Simulation summary

Formula & Symmetry & Theory & Remark & Excess enthalpy over a mechanical mixture of Pmmm Pb₃CdS₄ and Pmmm Pb₃CdTe₄ [meV/atom] \\
\hline
Pb₃CdTeS₃ & Pmmm & PBEsol & doubtful: the cell and its end members may not have kept one structure & 69.55 \\